Simulation summary

| compound | space group | case | functional | remark | result |
|---|---|---|---|---|---|
| pyrite-type NiS2 | Pa-3 | - | PBE | - | density of electronic states g(E) within roughly 0.4 eV on either side of the Fermi level 0.734 states/eV per atom |
| (001)-oriented Ir$_{2}$Al$_{9}$ surface | P2$_{1}$/c | 13.1 Å film | r²SCAN | doubtful: it includes the strain energy of another functional's geometry | γ$_{surf}$ 1.77 J/m^2 |
| (100)-oriented FeB-type hafnium monosilicide surface | - | 13.6 Å film | PBE | doubtful: the k-mesh, or the interpolation on it, may be too coarse | density of electronic states g(E) within roughly 0.2 eV on either side of the Fermi level 0.475 states/eV per atom |
| (100)-oriented BaNi$_{2}$PAs surface | I4mm | 5.9 Å film | PBEsol | - | density of electronic states g(E) within roughly 0.2 eV on either side of the Fermi level 0.642 states/eV per atom |
| MnTiSb$_{2}$ | P$\bar{3}$m1 | - | PBEsol | - | density of electronic states g(E) within roughly 0.2 eV on either side of the Fermi level 0.759 states/eV per atom; mean Fermi velocity ⟨v$_{F}$⟩ 3.327 10⁵ m/s; spin polarisation near the Fermi level 10.99 %; maximum local spin moment 3.332 Bohr magnetons |
| (100)-oriented NiFe surface | C2/m | 8.2 Å film | PBE | - | average nearest-neighbor distance 2.453 Å; slab thickness d between the centres of the outermost atoms 6.098 Å; shortest interatomic contact 2.450 Å |
| (100)-oriented HfTiGe$_{2}$Si$_{2}$ surface | C2 | 6.6 Å film | PBE | - | γ$_{surf}$ 1.54 J/m^2 |
| B2 NiMn | - | - | PBE | - | formation energy from the elements -0.05 eV per atom |
| WSSe | P3m1 | arsenic at the selenium position (As$_{Se}$) (site 2 of 4), 1 in 12 | PBE+D3(BJ) | - | substitutional energy 1.53 eV |
| luzonite Al$_{0.25}$Ga$_{0.75}$As | P$\bar{4}$3m | - | PBE | - | V/N 23.9 Å³/atom |
| LaCu$_{2}$Si$_{2}$ | I4/mmm | gallium at the silicon position (Ga$_{Si}$), 1 in 10 | PBEsol | - | length of lattice vector a 4.128 Å; c-axis length 9.817 Å; mean dopant–neighbour distance over the 5 closest atoms 2.475 Å; relative change in volume per atom 0.764 % |
| W$_{2}$MoSi$_{6}$ | C222 | - | MACE-MPA-0 (machine-learned potential) | - | V/N 13.4 Å³/atom |